{"compound": "Ge₂PBr", "system": "sheet", "method": "DFT (PBEsol)", "EA [eV]": 4.42}
{"compound": "germanium monosulfide (GeS)", "system": "sheet, biaxially strained in plane by -2.4%", "method": "r2SCAN meta-GGA", "EA [eV]": 3.46}
{"compound": "GeGaSbTe₄", "system": "sheet, biaxially strained in plane by +3.6%", "method": "RPBE+SOC", "remark": "doubtful", "EA [eV]": 4.88}
{"compound": "As2Te3", "system": "sheet, -0.75% uniaxial strain along a shortest lattice vector", "method": "DFT (PBEsol)", "EA [eV]": 4.05}
{"compound": "In₄N₃Cl₃", "system": "sheet", "method": "DFT (PBE)", "remark": "doubtful", "EA [eV]": 5.12}
{"compound": "MoW₂S₆", "system": "sheet, uniaxial strain εyy = +1.6%, y in-plane and ⊥ shortest lattice vector", "method": "DFT (PBEsol)", "EA [eV]": 4.05}
{"compound": "SnBa₅O₆", "system": "sheet", "method": "r2SCAN meta-GGA", "remark": "doubtful", "EA [eV]": 0.61}
{"compound": "arsenic selenide (As₂Se₃)", "system": "sheet, biaxially strained in plane by +0.8%", "method": "DFT (PBEsol)", "EA [eV]": 3.81}
{"compound": "Zn₂PI", "system": "sheet", "method": "PBE+D3(BJ)", "remark": "doubtful", "EA [eV]": 2.75}
{"compound": "gallium(II) sulfide (GaS)", "system": "sheet, uniaxial strain εyy = -0.8%, y in-plane and ⊥ shortest lattice vector", "method": "revPBE+D3(BJ)", "EA [eV]": 3.69}
{"compound": "bismuth telluride (Bi₂Te₃)", "system": "sheet", "method": "DFT-LDA", "EA [eV]": 4.57}
{"compound": "MnBi2S2Te2", "system": "sheet", "method": "DFT (PBE)", "remark": "doubtful", "EA [eV]": 3.85}
{"compound": "TiHf₃SSe₇", "system": "sheet, biaxially strained in plane by +1%", "method": "DFT (PBE)", "EA [eV]": 5.42}
{"compound": "MoWS₄", "system": "sheet", "method": "TPSS", "EA [eV]": 4.01}
{"compound": "Sc2Te3", "system": "sheet", "method": "DFT-LDA", "EA [eV]": 5.04}
{"compound": "GaInSe₂", "system": "sheet, +3.2% uniaxial strain along the shortest lattice vector, other dimensions fixed", "method": "DFT (PBEsol)", "remark": "doubtful", "EA [eV]": 4.43}